1. gas-phase abstraction Ru(η4-C4H6)(η6-C6H5Et) + Br → Ru(cyclo[C(CHCH3)CHCHCHCHCH])(CH2CHCHCH2) + HBr, PhEt: ethylbenzene: PW6B95-D3(BJ)//ωB97X-D3(BJ) (remark: the same calculation in ωB97M-V missed its lab check on activation energies; the saddle lies below the separated products) activation enthalpy at 298 K (from separated reactants, doublet path) -29.1 kJ/mol
2. the gas-phase protolysis AlF3 + CH3C(O)OH → Al(CH3C(O)O)F2 + HF: CCSD(T)//ωB97X-D3(BJ) (remark: the same calculation in ωB97M-V missed its lab check on activation energies; the saddle lies below the separated products) activation enthalpy at 298 K (from separated reactants, singlet path) -54.7 kJ/mol
3. gas-phase protolysis Ru(MeCp)2 + CH3OH → Ru(CH3O)(MeCp) + MeCpH, MeCpH: 1-methylcyclopentadiene: PBE0-D3(BJ)//ωB97X-D3(BJ) (remark: the same calculation in ωB97M-V missed its lab check on activation energies; the saddle lies below the separated products) activation enthalpy at 298 K (from separated reactants, singlet path) 187.0 kJ/mol
4. gas-phase protolysis MoCp2Cl2 + HCOOH → Mo(HCOO)Cp2Cl + HCl: ωB97M-V//ωB97X-D3(BJ) (remark: this method missed its lab check on activation energies; spin-contaminated) activation enthalpy at 298 K (from separated reactants, singlet path) 77.3 kJ/mol